We ran PBEsol on HSE06 geometries on lanthanum replacing hafnium complexed with fluorine replacing oxygen in monoclinic hafnium dioxide in P2₁/c, no. 14 (charge +1, spin 1/2, on the O site with 3 Hf at a mean 2.08 Å, about C1 symmetry, nucleus: O with 2 Hf at 2.04 to 2.11 Å, 1 O at 2.09 Å and 1 La at 2.35 Å, with the most spin) and found that its isotropic ¹⁷O hyperfine coupling a is -36.4 MHz, its axial ¹⁷O hyperfine coupling b (A∥ = a + 2b) is -66.6 MHz, its quadrupole coupling eQVzz/h of ¹⁷O is -6.27 MHz and its net spin on the atom (in its Voronoi cell) is 0.414 electrons. When a C atom (in C3H8O3V; bonded to 3 H and C; one of 2 alike) of the adsorbed product of the step O-VO(OiPr)2* + H2O → O-VO(OH)(OiPr)* + iPrOH (earlier: VO(OiPr)3 binds at O-H and loses OiPr as iPrOH) on α-cristobalite SiO₂ (101) with silanol number αOH = 4.9 nm⁻² (single silanols) (adsorbate coverage of 0.61 per nm²) is calculated with r²SCAN ΔSCF on r²SCAN+rVV10 geometries (remark: not checked against measurements; the product may have lower forms), the core-level C 1s binding-energy shift (relative to C bonded to 3 H and C in gaseous VO(OiPr)3) is -0.19 eV, the initial-state part of the C 1s shift (relative to C bonded to 3 H and C in gaseous VO(OiPr)3) is 0.44 eV and the final-state (screening) part of the C 1s shift (relative to C bonded to 3 H and C in gaseous VO(OiPr)3) is -0.63 eV.